Simulation summary

Task: estimate the PBEsol result for Mn₂Co₃Pt₂Ni [I4̄m2, tetragonal].
Answer: net spin moment 1.04 Bohr magnetons per atom

Task: estimate the PBEsol result for Rb₂SiAsP [Ima2, orthorhombic] (at the lattice parameters of K₂SiAsP).
Answer: hole conductivity effective mass (directional harmonic mean) 0.647 mₑ